DFT results

PBEsol gives Ti3TaSi8 (Cm, no. 8) a volume of 14.1 Å³/atom. PBE+D3(BJ) predicts that trigonal Se has a shear modulus (Hill average) of 20.98 GPa, a Young's modulus (Hill average) of 50.64 GPa, an elastic constant C11 of 39.08 GPa, an elastic constant C12 of 9.36 GPa and an elastic constant C13 of 26.10 GPa. Experimentally, it has a shear modulus of 9 GPa, a Young's modulus of 24 GPa, a C11 of 18.7 GPa (hexagonal, single crystal, 300 K), a C12 of 7.1 GPa (hexagonal, single crystal, 300 K) and a C13 of 25.2 GPa (trigonal, single crystal, 298 K).